As1 Ba1 Cs1 S4 [Pnma]
functional: r²SCAN+rVV10
stiffness matrix element C11: 32.8 GPa
stiffness matrix element C12: 9.6 GPa
stiffness matrix element C13: 25.4 GPa
stiffness matrix element C22: 54.6 GPa
stiffness matrix element C23: 13.4 GPa
stiffness matrix element C33: 40.6 GPa

Ca1 Ga1 Ir2 Si1 [P4/nmm]
functional: r2SCAN meta-GGA
stiffness matrix element C11: 234 GPa
stiffness matrix element C12: 108 GPa
stiffness matrix element C13: 124 GPa
stiffness matrix element C33: 229 GPa
stiffness matrix element C44: 51.6 GPa
stiffness matrix element C66: 81.7 GPa

C8H16CuN8Pt [P-1]
functional: r²SCAN+rVV10
stiffness matrix element C24: -1.5 GPa
stiffness matrix element C25: -1.3 GPa
stiffness matrix element C26: 1.5 GPa
stiffness matrix element C34: 4.0 GPa
stiffness matrix element C35: 5.5 GPa
stiffness matrix element C36: 2.5 GPa

Cl16 Hg3 Tl10 [I4/m]
functional: r²SCAN+rVV10
stiffness matrix element C11: 32.4 GPa
stiffness matrix element C12: 14.8 GPa
stiffness matrix element C13: 19.2 GPa
stiffness matrix element C33: 33.9 GPa
stiffness matrix element C44: 7.0 GPa
stiffness matrix element C66: 10.2 GPa

As1 Te5 Zr4 [C2/m]
functional: r²SCAN+rVV10
stiffness matrix element C11: 130 GPa
stiffness matrix element C12: 18.0 GPa
stiffness matrix element C13: 17.4 GPa
stiffness matrix element C22: 119 GPa
stiffness matrix element C23: 46.2 GPa
stiffness matrix element C33: 107 GPa

In5 Ni1 Sc1 [P4/mmm]
functional: r2SCAN meta-GGA
stiffness matrix element C11: 128 GPa
stiffness matrix element C12: 38.0 GPa
stiffness matrix element C13: 55.4 GPa
stiffness matrix element C33: 117 GPa
stiffness matrix element C44: 13.8 GPa
stiffness matrix element C66: 35.9 GPa

Y3Au2Si4 [C2/m]
functional: r2SCAN meta-GGA
stiffness matrix element C11: 178 GPa
stiffness matrix element C12: 71.9 GPa
stiffness matrix element C13: 64.0 GPa
stiffness matrix element C22: 211 GPa
stiffness matrix element C23: 77.5 GPa
stiffness matrix element C33: 193 GPa

Ag1 Co3 Ni1 O8 [C2/m]
functional: r²SCAN+U
stiffness matrix element C11: 264 GPa
stiffness matrix element C12: 83.2 GPa
stiffness matrix element C13: 51.5 GPa
stiffness matrix element C22: 272 GPa
stiffness matrix element C23: 51.0 GPa
stiffness matrix element C33: 99.3 GPa

SmCrS3 [Pnma]
functional: r2SCAN meta-GGA
stiffness matrix element C11: 125 GPa
stiffness matrix element C12: 59.9 GPa
stiffness matrix element C13: 77.1 GPa
stiffness matrix element C22: 186 GPa
stiffness matrix element C23: 52.2 GPa
stiffness matrix element C33: 179 GPa

Fe2 Hf3 Sc2 [C2/m]
functional: r2SCAN meta-GGA
stiffness matrix element C44: 50.3 GPa
stiffness matrix element C55: 42.6 GPa
stiffness matrix element C66: 51.4 GPa
stiffness matrix element C15: -9.3 GPa
stiffness matrix element C25: 3.6 GPa
stiffness matrix element C35: 1.6 GPa

YFeSi2 [P21/m]
functional: r2SCAN meta-GGA
stiffness matrix element C11: 245 GPa
stiffness matrix element C12: 75.0 GPa
stiffness matrix element C13: 35.7 GPa
stiffness matrix element C22: 227 GPa
stiffness matrix element C23: 66.4 GPa
stiffness matrix element C33: 209 GPa

Pt2 Y2 Zn15 [R-3m]
functional: r2SCAN meta-GGA
stiffness matrix element C11: 184 GPa
stiffness matrix element C12: 69.2 GPa
stiffness matrix element C13: 65.1 GPa
stiffness matrix element C33: 177 GPa
stiffness matrix element C44: 33.4 GPa
stiffness matrix element C14: -2.5 GPa